{"compound": "Mo impurity at the hcp Ru (10-13)[1-210] symmetric tilt GB", "system": "taking the place of ruthenium atoms, 1.5 solute atoms per square nanometre", "method": "r²SCAN", "shortest Mo–Ru interatomic distance [angstrom]": 2.72, "q_Bader(Mo solute) [e]": 0.84, "grain boundary expansion relative to the clean boundary, measured along the boundary normal [angstrom]": 0.01}
{"compound": "Mo substituting for Al at the Σ5 (310)[001] symmetric tilt grain boundary in CsCl-type RuAl", "system": "3.55 solute atoms per nm²", "method": "r²SCAN", "remark": "the solute's site lies off the boundary plane", "shortest Mo–Ru interatomic distance [angstrom]": 2.56, "shortest Mo–Al interatomic distance [angstrom]": 2.87, "minimum Mo-Mo internuclear distance [angstrom]": 2.98, "q_Bader(Mo solute) [e]": 0.85, "grain boundary expansion relative to the clean boundary, measured along the boundary normal [angstrom]": 0.11}